Computed values

Co3Si3Ge (space group Cm) by r²SCAN -> avg. distance from Ge to its 5 NNs 2.422 Å, avg. distance from Si to its 5 NNs 2.339 Å